Calculated properties

We ran r2SCAN+rVV10 on a 2D sheet of RhNi3Se8 in P-3m1, no. 164 (2 layers) and found that its energy of cleavage is 0.60 J m⁻².

We ran DFT (LDA) on SrGe2 (11-20) in R-3m, no. 166 (6.2 Å film) and found that its work function φ is 3.37 eV.